{"formula": "second transition state in the aqueous cleavage of the Zn-O bond of Zn(OH)(H2O)2-OZn(OH)(H2O)2 (a cluster model of an oxide of In, Ga, Zn or Sn, such as IGZO or ITO) by two HF", "case": "3 further explicit waters, etchant at 1 mol/L, its parts already together, a path on which the metal first binds the new group; at this point: Zn-F forms", "xc": "ωB97M-V/SMD//B3LYP-D4", "Zn-O Wiberg bond order (bond to the leaving group)": 0.17, "intrinsic atomic orbital charge on the central Zn [e]": 1.56, "intrinsic atomic orbital charge on the leaving O [e]": -1.08, "Zn-F Wiberg bond order (forming bond)": 0.04}